Calculated properties

formula & space group & functional & CIELAB lightness & a* & b* (CIELAB color) & chroma (C*$_{ab}$) \\
\hline
Mo2NiB2 & Immm & r²SCAN & 79 & 0.00 & 3 & 3 \\
LaAu$_4$Zn$_2$Al & R$\bar{3}$m & r²SCAN & 85 & -2 & 3 & 3 \\
CaYPd$_6$ & P4/mmm & r²SCAN & 74 & -4 & -3 & 5 \\
Ca$_2$NiAl$_4$Ge$_2$ & I4/mmm & r²SCAN & 76 & 1 & -5 & 5 \\
TiVP & Pnma & r²SCAN & 79 & 1 & 3 & 3 \\
La$_2$NiGeN & P2$_1$/m & r²SCAN & 69 & -1 & 3 & 3 \\
CrCo$_2$InC & P4/mmm & r²SCAN & 74 & -1 & 7 & 7 \\
CsCl-type ThSb & - & r2SCAN+rVV10 & 77 & -3 & -5 & 5 \\
Zr$_2$TiNb & Fm$\bar{3}$m & r²SCAN & 72 & 4 & 1 & 4 \\
Ti$_3$RhC & Cmcm & r²SCAN & 77 & 2 & 4 & 5 \\
Sc$_2$Au$_8$Al & Immm & r²SCAN & 82 & -1 & 5 & 6 \\
Hf2ZrInC & P4/mmm & r²SCAN & 74 & 1 & -11 & 11 \\
AgIn$_4$Bi & C2/m & r²SCAN & 92 & 0.00 & 1 & 1 \\
Y$_4$IrAg$_3$ & R$\bar{3}$m & r²SCAN & 70 & 7 & 7 & 9 \\
Ti$_3$AgC & Pm$\bar{3}$m & r²SCAN & 80 & 0.00 & 2 & 2 \\
monoclinic DyNi2B2 & C2/c & r²SCAN & 76 & -3 & 6 & 6 \\
BaCuBi$_2$ & Cmcm & r2SCAN+rVV10 & 71 & 3 & -1 & 3 \\
LaMgPdGe$_2$ & I$\bar{4}$m2 & r²SCAN & 74 & -1 & -2 & 2 \\
RhHg$_2$ & P4/mmm & r²SCAN & 70 & 6 & 10 & 12 \\
BaIn$_4$Ge$_2$ & P4$_2$/mnm & r²SCAN & 89 & 0.00 & 1 & 1 \\
Cr$_6$GaSi & Pm$\bar{3}$ & r²SCAN & 79 & 1 & -1 & 2 \\
Ba$_3$Al$_2$Si$_2$ & Immm & r²SCAN & 69 & 1 & -4 & 4 \\
HfTa$_2$Si & Cmcm & r²SCAN & 77 & 1 & 1 & 2 \\
Hf$_2$ZrRhAu$_2$Al$_3$ & Amm2 & r²SCAN & 75 & 5 & -1 & 5 \\
Ba2Ag3GaGe4 & P-4m2 & r²SCAN & 75 & -2 & 1 & 2 \\
Pt4Sn5 & P63/mmc & r²SCAN & 78 & 0.00 & -3 & 3 \\
MnAl2 & Pnma & r²SCAN & 79 & 0.00 & 2 & 2 \\
Fe$_7$Al$_2$ & P$\bar{3}$m1 & r²SCAN & 79 & 1 & 5 & 5 \\
Pd$_8$Al & I4/mmm & r²SCAN & 85 & 1 & 4 & 4 \\
Zr$_2$Si & I4/mcm & r²SCAN & 76 & 4 & 0.00 & 4 \\
LaMg8Ir4 & I4/mmm & r²SCAN & 75 & -2 & 1 & 2 \\
Sr$_3$Ag$_4$Si$_4$ & Immm & r²SCAN & 70 & 1 & 5 & 5 \\